C22H34Cu2I2O4S4 in C2/m was studied in r²SCAN+rVV10, where its quadrupole coupling size (O) equals 11.8 MHz, its highest NQR line (O) equals 3.16 MHz, its field gradient Vzz (S) equals -21.6 ×10²¹ V/m², its field gradient's asymmetry (S) equals 0.66, its quadrupole coupling size (S) equals 36.3 MHz and its highest NQR line (S) equals 19.4 MHz.

Within DFT (r2SCAN), MgZrAgIn in Pmmm is found to have a quadrupole coupling size (In) of 300 MHz and a highest NQR line (In) of 49.9 MHz.

Within r²SCAN+U, CsCuF5Ni in Imma is found to have a quadrupole coupling size (Cu) of 49.9 MHz, a highest NQR line (Cu) of 24.9 MHz, a field gradient Vzz (Ni) of -1.54 ×10²¹ V/m², a field gradient's asymmetry (Ni) of 0.14, a quadrupole coupling size (Ni) of 6.02 MHz and a highest NQR line (Ni) of 3.02 MHz.

Within DFT (r2SCAN), CuGaNi14 in Amm2 is found to have a quadrupole coupling size (Ga) of 6.52 MHz and a highest NQR line (Ga) of 3.37 MHz.

Within r²SCAN+rVV10, Au2BaSb2Sc in P-3m1 is found to have a quadrupole coupling size (Sc) of 6.71 MHz, a highest NQR line (Sc) of 1.44 MHz, a field gradient Vzz (Sb) of -9.24 ×10²¹ V/m², a field gradient's asymmetry (Sb) of 0.00, a quadrupole coupling size (Sb) of 121 MHz and a highest NQR line (Sb) of 36.4 MHz.

Within DFT (r2SCAN), Ca6NaO18Si4Ti in P-1 is found to have a quadrupole coupling size (Ti) of 59.1 MHz and a highest NQR line (Ti) of 12.6 MHz.

Cl6GaLiTh in P-31c was studied in r²SCAN+rVV10, where its quadrupole coupling size (Ga) equals 0.091 MHz, its highest NQR line (Ga) equals 0.046 MHz, its field gradient Vzz (Th) equals 7.17 ×10²¹ V/m², its field gradient's asymmetry (Th) equals 0.00, its quadrupole coupling size (Th) equals 539 MHz and its highest NQR line (Th) equals 162 MHz.

CaO6Rb2Se2 in R-3m was studied in DFT (r2SCAN), where its quadrupole coupling size (Ca) equals 1.26 MHz, its highest NQR line (Ca) equals 0.269 MHz, its field gradient Vzz (Se) equals -33.5 ×10²¹ V/m², its field gradient's asymmetry (Se) equals 0.00, its field gradient Vzz (O) equals 13.5 ×10²¹ V/m² and its field gradient's asymmetry (O) equals 0.09.

Within r²SCAN+rVV10, CaCs2Te4Th in P2/m is found to have a quadrupole coupling size (Th) of 1007 MHz and a highest NQR line (Th) of 285 MHz.

Within DFT (r2SCAN), B4CaMn in Pbam is found to have a quadrupole coupling size (Mn) of 31.1 MHz and a highest NQR line (Mn) of 9.24 MHz.

Within r²SCAN+U, HfMnO12S3 in R3c is found to have a quadrupole coupling size (Hf) of 134 MHz, a highest NQR line (Hf) of 28.7 MHz, a field gradient Vzz (S) of -3.91 ×10²¹ V/m², a field gradient's asymmetry (S) of 0.39, a quadrupole coupling size (S) of 6.56 MHz and a highest NQR line (S) of 3.36 MHz.

Within r²SCAN+rVV10, As2BaBiNa3Sr2 in Amm2 is found to have a quadrupole coupling size (Sr) of 44.0 MHz, a highest NQR line (Sr) of 7.33 MHz, a field gradient Vzz (Bi) of -23.1 ×10²¹ V/m², a field gradient's asymmetry (Bi) of 0.27, a quadrupole coupling size (Bi) of 235 MHz and a highest NQR line (Bi) of 39.0 MHz.

Within DFT (r2SCAN), NaP2S6Sb in P21 is found to have a quadrupole coupling size (Sb) of 239 MHz and a highest NQR line (Sb) of 71.6 MHz.

Al2Mg2Tm3 in Cmmm was studied in DFT (r2SCAN), where its quadrupole coupling size (Al) equals 7.39 MHz and its highest NQR line (Al) equals 2.20 MHz.

Within DFT (r2SCAN), Ca2O6WZn in C2/m is found to have a quadrupole coupling size (Zn) of 5.49 MHz, a highest NQR line (Zn) of 1.52 MHz, a field gradient Vzz (W) of 5.38 ×10²¹ V/m² and a field gradient's asymmetry (W) of 0.92.

Within DFT (r2SCAN), Be2GeO7Sm2 in P-421m is found to have a quadrupole coupling size (Ge) of 3.95 MHz and a highest NQR line (Ge) of 0.658 MHz.

Within DFT (r2SCAN), AuMgSc2 in P4/mmm is found to have a quadrupole coupling size (Mg) of 5.78 MHz and a highest NQR line (Mg) of 1.73 MHz.

Within DFT (r2SCAN), Hf2Pt4Sb4Zr in I-42m is found to have a quadrupole coupling size (Zr) of 10.7 MHz and a highest NQR line (Zr) of 3.21 MHz.

Within DFT (r2SCAN), GePdSrZn2 in Imm2 is found to have a quadrupole coupling size (Pd) of 120 MHz, a highest NQR line (Pd) of 32.6 MHz, a field gradient Vzz (Ge) of 6.07 ×10²¹ V/m², a field gradient's asymmetry (Ge) of 0.26, a quadrupole coupling size (Ge) of 28.8 MHz and a highest NQR line (Ge) of 4.77 MHz.

Within DFT (r2SCAN), InNb6S8 in P-3 is found to have a quadrupole coupling size (Nb) of 22.7 MHz and a highest NQR line (Nb) of 3.65 MHz.

Within r²SCAN+rVV10, GaSbTe2 in R-3m is found to have a quadrupole coupling size (Sb) of 11.3 MHz, a highest NQR line (Sb) of 3.39 MHz, a field gradient Vzz (Te) of 0.74 ×10²¹ V/m² and a field gradient's asymmetry (Te) of 0.00.

As2CsO8Pu in P-3 was studied in r²SCAN+U, where its quadrupole coupling size (As) equals 88.0 MHz and its highest NQR line (As) equals 44.0 MHz.

BiCrNa2Se4 in P2/m was studied in DFT (r2SCAN), where its quadrupole coupling size (Cr) equals 2.80 MHz and its highest NQR line (Cr) equals 1.60 MHz.

CoNiPd in I4mm was studied in DFT (r2SCAN), where its quadrupole coupling size (Ni) equals 7.98 MHz, its highest NQR line (Ni) equals 3.99 MHz, its field gradient Vzz (Pd) equals 3.53 ×10²¹ V/m², its field gradient's asymmetry (Pd) equals 0.00, its quadrupole coupling size (Pd) equals 56.3 MHz and its highest NQR line (Pd) equals 16.9 MHz.

Br8H2PuRb in P-1 was studied in r²SCAN+rVV10, where its quadrupole coupling size (H) equals 0.111 MHz and its highest NQR line (H) equals 0.083 MHz.

Within DFT (r2SCAN), CaCuZnAl in R3m is found to have a quadrupole coupling size (Cu) of 21.2 MHz, a highest NQR line (Cu) of 10.6 MHz, a field gradient Vzz (Zn) of 6.50 ×10²¹ V/m², a field gradient's asymmetry (Zn) of 0.00, a quadrupole coupling size (Zn) of 19.2 MHz and a highest NQR line (Zn) of 5.75 MHz.

Within DFT (r2SCAN), AuHfN in R-3m is found to have a quadrupole coupling size (N) of 0.161 MHz and a highest NQR line (N) of 0.121 MHz.

Within DFT (r2SCAN), C6FLi3N6O6Sr2 in P63/m is found to have a quadrupole coupling size (Sr) of 26.8 MHz, a highest NQR line (Sr) of 4.47 MHz, a field gradient Vzz (C) of 3.23 ×10²¹ V/m², a field gradient's asymmetry (C) of 0.10, a field gradient Vzz (O) of -12.3 ×10²¹ V/m² and a field gradient's asymmetry (O) of 0.95.

CsLaMgTe3 in Cmcm was studied in r²SCAN+rVV10, where its quadrupole coupling size (La) equals 24.6 MHz, its highest NQR line (La) equals 5.23 MHz, its field gradient Vzz (Mg) equals -1.05 ×10²¹ V/m², its field gradient's asymmetry (Mg) equals 0.00, its quadrupole coupling size (Mg) equals 5.03 MHz and its highest NQR line (Mg) equals 1.51 MHz.

Within DFT (r2SCAN), As2CrTi in P-3m1 is found to have a quadrupole coupling size (Cr) of 7.19 MHz, a highest NQR line (Cr) of 3.73 MHz, a field gradient Vzz (As) of 1.84 ×10²¹ V/m², a field gradient's asymmetry (As) of 0.80, a quadrupole coupling size (As) of 13.8 MHz and a highest NQR line (As) of 7.62 MHz.

Within DFT (r2SCAN), Au4GaGe in P4/mmm is found to have a quadrupole coupling size (Ge) of 1.97 MHz and a highest NQR line (Ge) of 0.328 MHz.

Within DFT (r2SCAN), HfO2 in Pbcn is found to have a quadrupole coupling size (O) of 1.13 MHz and a highest NQR line (O) of 0.335 MHz.